First-principles data

| Formula | Symmetry | System | Theory | Result |
|---|---|---|---|---|
| MgZnAl4O8 | R3m | F substituting for O (next to 2 Al, 1 Mg and 1 Zn), 1 in 16 | SevenNet-l3i5+D3(BJ) (machine-learned potential) | substitution energy 1.75 eV |
| NbPo2H | R3m | sheet, 1 layer | r2SCAN+D3(BJ) | ionization potential 4.52 eV |